DFT results

At the PET-OMat-S (machine-learned potential) level, ordered Sb₂Se₀.₅Te₂.₅ (space group C2/m) shows a lowest Γ-point phonon frequency excluding acoustic modes (imaginary reported as negative) of -49.18 cm⁻¹.
According to PET-OMat-S (machine-learned potential), HgZn₃Se₂Te₂ (space group R3m) has a lowest Γ-point phonon frequency excluding acoustic modes (imaginary reported as negative) of 21.73 cm⁻¹.
According to DFT-LDA, MgZrIrIn (space group F-43m) has a lowest Γ-point phonon frequency excluding acoustic modes (imaginary reported as negative) of 134.6 cm⁻¹, a one-third of the trace of the high-frequency dielectric tensor of 20.09, a zero-frequency electronic refractive index (directional average) of 4.483 and a Δn (n_e − n_o) of 0.000.
At the HSE06 hybrid DFT level, 1T-palladium diselenide (+2% axial strain along [0001] at fixed cross-section) shows a lowest Γ-point phonon frequency excluding acoustic modes (imaginary reported as negative) of 151.2 cm⁻¹.
At the HSE12s level, Y2MgAl (space group P4/mmm) shows a lowest Γ-point phonon frequency excluding acoustic modes (imaginary reported as negative) of 113.7 cm⁻¹.
According to r2SCAN meta-GGA, AuAg₃ (space group I4/mmm) (-1% (001) biaxial strain) has a lowest Γ-point phonon frequency excluding acoustic modes (imaginary reported as negative) of 89.84 cm⁻¹.
At the PET-OMAD-S (machine-learned potential) level, GaAl₂BAs₄ (space group P3m1) shows a lowest Γ-point phonon frequency excluding acoustic modes (imaginary reported as negative) of 48.50 cm⁻¹.
According to r2SCAN meta-GGA, CrVCoSi (space group F-43m) has a lowest Γ-point phonon frequency excluding acoustic modes (imaginary reported as negative) of 244.7 cm⁻¹.
At the SevenNet-0 (machine-learned potential) level, indium antimonate (space group F-43m) shows a lowest Γ-point phonon frequency excluding acoustic modes (imaginary reported as negative) of -126.5 cm⁻¹.
At the DFT (PBEsol) level, ordered W₀.₅Mo₀.₅O₂ (space group Imm2) shows a lowest Γ-point phonon frequency excluding acoustic modes (imaginary reported as negative) of -180.6 cm⁻¹.
According to r2SCAN meta-GGA, wurtzite InN (space group P63mc) (-0.8% uniaxial strain along [11-20]) has a lowest Γ-point phonon frequency excluding acoustic modes (imaginary reported as negative) of 85.85 cm⁻¹.
According to DFT (PBEsol), GeSi₅C₅Sn (space group P3m1) has a lowest Γ-point phonon frequency excluding acoustic modes (imaginary reported as negative) of 64.54 cm⁻¹.
According to DFT (PBEsol), KAlSnO₄ (space group I-4) has a lowest Γ-point phonon frequency excluding acoustic modes (imaginary reported as negative) of 93.43 cm⁻¹, a one-third of the trace of the high-frequency dielectric tensor of 2.807, a zero-frequency electronic refractive index (directional average) of 1.675 and a Δn (n_e − n_o) of -0.005.
According to DFT (PBEsol), Ti₂V₂Au (space group I4/mmm) has a lowest Γ-point phonon frequency excluding acoustic modes (imaginary reported as negative) of 109.0 cm⁻¹, a phonon-limited basal-plane resistivity at room temperature of 40.00 micro-ohm cm, a ρ_c (phonon-limited, 300 K) of 67.40 micro-ohm cm, an e-ph coupling constant of 0.705 and an electronic MFP λ_e (T = 300 K) of 2.589 nm.
At the HSE06 hybrid DFT level, NaHTe (space group P2₁/m) (remark: doubtful: two programs disagree under PBEsol) shows a lowest Γ-point phonon frequency excluding acoustic modes (imaginary reported as negative) of 34.10 cm⁻¹.
According to r2SCAN meta-GGA, BeCdGe2As4 (space group I-4) (-2% uniaxial strain along [001]) has a lowest Γ-point phonon frequency excluding acoustic modes (imaginary reported as negative) of 70.06 cm⁻¹.